gas-phase reaction HfI(OMe)3 → Hf(OMe)3 + I; PBE0-D3(BJ) (remark: not checked against measurements); entropy of reaction, ΔS_rxn (T = 298 K, P = 1 bar): 151 J/(mol K)
the gas-phase protolysis ScClF2 + HF → ScF3 + HCl; ωB97X-D3(BJ); 298 K reaction entropy at 1 bar: -6.9 J/(mol K); ΔZPE of reaction: -4.9 kJ/mol
gas-phase abstraction Ru(cymene)(chd) + OH → Ru(cyclo[CH2CHCHCHCHCH])(cymene) + H2O, chd: 1,3-cyclohexadiene, cymene: p-cymene; ωB97X-D3(BJ); 298 K reaction entropy at 1 bar: 21.2 J/(mol K); ΔZPE of reaction: -3.0 kJ/mol
gas-phase reaction LaCp2Ph → LaCp2 + Ph; PBE0-D3(BJ) (remark: not checked against measurements); entropy of reaction, ΔS_rxn (T = 298 K, P = 1 bar): 183 J/(mol K)